First-principles data

## substitutional Se on Si site 1 of plane 2, with 4 Si nearest neighbors, in sample 20 of an amorphous Ti0.50Si0.50 contact to Si
a tunnelling model on r²SCAN (our DFT code, unrelaxed) results
log base 10 of the area-specific contact resistance in Ω cm²: -9.51

## substitutional S on Si site 1 of plane 1, with 4 Si nearest neighbors, in sample 1 of an amorphous Pt0.50Si0.50 contact to Si
a tunnelling model on HSE06 (VASP, unrelaxed) results
log base 10 of the area-specific contact resistance in Ω cm²: -9.24

## P substituting for Si in atomic layer 2 (site 4, coordinated by 1 Ni, 2 Ge and 2 Si) in sample 4 of an amorphous Ni0.50(Si,Ge)0.50 contact on Si0.5Ge0.5
a tunnelling model on r²SCAN (VASP, relaxed) results
log base 10 of the area-specific contact resistance in Ω cm²: -9.08

## substitutional Ga on Si site 1 of plane 5, with 4 Si nearest neighbors, in sample 1 of an amorphous Ti0.50Si0.50 contact to Si
a tunnelling model on HSE06 (our DFT code, unrelaxed) results
log base 10 of the area-specific contact resistance in Ω cm²: -9.23